Computed values

Within r2SCAN, MgYSiGe2 (P3m1, no. 156) is found to have a formation energy of -0.32 eV/atom.

Within PBEsol, NiAu5Pd2 (C222, no. 21) is found to have a formation energy of -0.02 eV/atom.

CaO (calcium oxide) (under biaxial strain of -1.6% in the (111) plane) was studied in SevenNet-l3i5 (machine-learned potential), where its energy relative to the unstrained cell equals 5.058 meV/atom and its mean in-plane stress, positive in tension equals -3.635 GPa.

TiNb3C4 (Pm-3m) was studied in rSCAN, where its density of states within about 0.2 eV of the Fermi level equals 0.324 states/eV per atom.

Na2LiSb (F-43m, no. 216) was studied in PBEsol, where its bulk modulus equals 26 GPa.

Within PBEsol, MnAgZnIn (P4mm, no. 99) ([110] axis strained uniaxially by -1.5%) (remark: doubtful: it relaxed to a cell whose proportions differ from the given one's by over 8%) is found to have a density of states within about 0.2 eV of the Fermi level of 0.530 states/eV per atom, a mean Fermi velocity of 3.965 10⁵ m/s, a spin polarisation near the Fermi level of -9.74 %, a largest spin moment on one atom of 2.889 μB, an energy relative to the unstrained cell of 0.930 meV/atom and a uniaxial stress, positive in tension of -1.147 GPa.

Within r2SCAN, CdZnSe2 (Pmc21) (remark: without LO-TO splitting) is found to have a highest zone-center phonon of 214 cm-1.

TaSi3Ge4 (Pm, no. 6) was studied in PET-OMat-S (machine-learned potential), where its volume equals 23.3 Å³/atom.

WRu2Ni (P4/mmm, no. 123) (uniaxial ε_[001] = +2%, ε_⊥ = 0) was studied in MACE-MPA-0 (machine-learned potential), where its lowest optical phonon at the zone centre (negative if imaginary) equals 99.04 cm⁻¹.

Within SevenNet-0 (machine-learned potential), PtNiGeSi (Pmc21, no. 26) is found to have a bulk modulus of 143 GPa.

Within HSE06, CoFBr (P21/m, no. 11) (same cell size and shape as CoFCl) is found to have a largest spin moment on one atom of 2.708 μB.

Within DSH, LaSc3O6 (R3, no. 146) is found to have a calculated smallest direct gap of 7.346 eV.

Ga2InN2Sb (Cm, no. 8) was studied in HSE12s (remark: doubtful: it relaxed to a cell whose proportions differ from the given one's by over 8%), where its volume equals 17.0 Å³/atom.

Within PET-MAD-S 1.6 (machine-learned potential), Sc4Au4Cu3Ag (I4mm) is found to have a shear modulus (Hill average) of 42.20 GPa, a Young's modulus (Hill average) of 112.1 GPa, a highest zone-centre vibration of the computed cell of 252.8 cm⁻¹, an energy of mixing from ScAuAg and ScAuCu in the P4/mmm structure of 8.778 meV/atom, a Poisson's ratio (Hill average) of 0.328 and a longitudinal speed of sound in a polycrystal of 4.028 km/s.

CaBr2Cl2 (P-1, no. 2) was studied in PBEsol, where its volume equals 28.8 Å³/atom.

Co4AlIn2Ge (Pmmm, no. 47) was studied in PBEsol, where its volume equals 13.2 Å³/atom.

Within r2SCAN, Mg3ZnSeTe3 (Cm, no. 8) (under biaxial strain of +0.75% in the (100) plane) is found to have a volume of 30.9 Å³/atom.

Within TASK, Rb3KS2 (P-4m2, no. 115) is found to have an electron effective mass of 0.44 m_e.

TiTaMoRh (F-43m, no. 216) was studied in r2SCAN, where its lattice constant a equals 6.299 Å, its density equals 11.37 g/cm³ and its mean distance to the nearest neighbour equals 2.727 Å.

Na2HgSiS2Se2 (C2, no. 5) was studied in PET-OMAD-S+D3(BJ) (machine-learned potential), where its lowest optical phonon at the zone centre (negative if imaginary) equals 54.49 cm⁻¹.

LiCdPS4 (I-4, no. 82) was studied in r2SCAN, where its density equals 2.804 g/cm³, its mean distance to the nearest neighbour equals 2.175 Å, its lattice constant a equals 6.004 Å, its lattice constant c equals 9.155 Å and its mean distance from the S site to its first shell of neighbours equals 2.049 Å.

Within r2SCAN, Cu2InScO4 (C2/m) is found to have a density of 5.505 g/cm³, a mean distance to the nearest neighbour of 1.905 Å, a lattice constant a of 11.62 Å, a lattice constant b of 3.260 Å, a lattice constant c of 5.668 Å and a β of the conventional cell of 99.55 °.

Mg2SiS4 (I-42m, no. 121) was studied in PBEsol, where its static dielectric constant equals 7.1.

La3ZnN3 (P4/mmm, no. 123) was studied in vdW-DF, where its density of states within about 0.2 eV of the Fermi level equals 0.408 states/eV per atom.